Simulation summary

Task: estimate the ωB97M-V//ωB97X-D3(BJ) result for gaseous GaMe2(nPr) (name: dimethyl(propyl)gallium) (remark: the ion is at best metastable).
Answer: rms radius of the added electron's orbital at the anion equilibrium geometry 2.4 angstrom